{"compound": "Ga4Te3SSe2", "space_group": "P1", "method": "PBEsol", "mean electron effective mass [electron masses]": 0.22}
{"compound": "Zr4AsP7", "space_group": "Pm", "method": "PBE", "remark": "doubtful: it includes the strain energy of another functional's geometry", "formation energy [eV per atom]": -0.99}